Computed values

Q: What does MS-PBEl give for the (001) facet of Sr₂P in Fd3̄m, no. 227 (12.5 Å thick film)?
A: The workfunction is 2.55 eV.